Calculated properties

Formula, Space group, Theory, Remark, Formation energy from the elements [eV/atom], measured
NiLiNaF4, P4122, PBE+U, -, -2.76, -
MoTiSi4, F222, r2SCAN, doubtful: it includes the strain energy of another functional's geometry, -0.46, -
ordered Hf1.5Zr1.5Al3C5, P-3m1, PBEsol, -, -0.61, -
Li6In5Al, P3m1, SevenNet-0 (machine-learned potential), -, -0.25, -
Cr3TaNb2C6, P-6, optB88-vdW, doubtful: it includes the strain energy of another functional's geometry, 0.05, -
ordered IrPdGe0.25Si1.75, Pm, PW91, doubtful: it includes the strain energy of another functional's geometry, -0.59, -
Al2NP, P-6m2, rev-vdW-DF2, -, -0.06, -
Cs2SnGeI6, P4/m, PBE, -, -1.02, -
Hf2ZrMoO8, Pmm2, PBE, -, -2.94, -
ordered Hf0.25Zr0.75S2, I-42m, r2SCAN, doubtful: it includes the strain energy of another functional's geometry, -1.57, -
NaBiO3 (sodium bismuthate), R3c, PBE, doubtful: it includes the strain energy of another functional's geometry, -1.03, -
WPBr, P-6m2, LDA, -, -0.05, -
pyrochlore lanthanum dititanate, Fd-3m, MACE-MPA-0 (machine-learned potential), -, -3.46, -
Sn8AuPd, C222, PBEsol, -, -0.21, -
In2Sc4YN7, Cm, PBEsol, -, -1.38, -
ordered NbAs0.25P0.75, C2, PET-OMAD-S (machine-learned potential), -, -1.00, -
ordered Zn0.5Cd0.5Se0.75Te0.25, P3m1, PBE, doubtful: it includes the strain energy of another functional's geometry, -0.58, -
Rb2SbNbO6, Fm-3m, rSCAN, -, -2.17, -
BaVS3 (barium vanadium sulfide), P63/mmc, PBEsol, -, -1.45, -
ordered Hf0.5Ti0.5Se2, Pc, PBEsol, -, -1.05, -
TiSiS4, P-4m2, r²SCAN+rVV10, -, -1.02, -
Co6MoTa, P-6m2, LDA, doubtful: it includes the strain energy of another functional's geometry, -0.25, -
Sc5ZrN6, C2/m, PBEsol, doubtful: it includes the strain energy of another functional's geometry, -2.10, -
CrHf5Sb9, P4/n, PBE, -, -0.33, -
magnesite (MgCO3), R-3c, MACE-MPA-0 (machine-learned potential), -, -2.22, formation enthalpy -1095.8 kJ/mol (298 K)
SrLiN, P42/mmc, TPSS, doubtful: it includes the strain energy of another functional's geometry, -0.54, -
Zn3Ge2, P4/mbm, PET-OMat-S (machine-learned potential), -, 0.21, -
TaGeSi, P3212, PET-OMat-S (machine-learned potential), -, -0.32, -
Pb2InNbO6 (lead indium niobate), Amm2, MACE-MPA-0 (machine-learned potential), -, -1.90, -
A15 GaNb3, Pm-3n, PET-MAD-S 1.6 (machine-learned potential), -, -0.25, -
Cd2BaCSe, P3m1, PBEsol, -, -0.04, -
PbSnO3, R3c, SevenNet-l3i5 (machine-learned potential), -, -1.39, -